Calculated properties

Formula, Symmetry, System, Theory, Result
Cd6HgS4Se3, R3m, "In substituting for Cd (site 4 of 6), 1 in 18", r2SCAN meta-GGA, lattice constant a 4.253 Å; lattice constant c 72.79 Å; mean distance from the doped site to its 4 nearest neighbours 2.601 Å; change in volume per atom 0.882 %
B2 cobalt aluminide, -, "Fe atom occupying an Al lattice site, substitution level 1/16", DFT (PBEsol), lattice constant a 2.829 Å; mean distance from the doped site to its 8 nearest neighbours 2.434 Å; change in volume per atom -0.134 %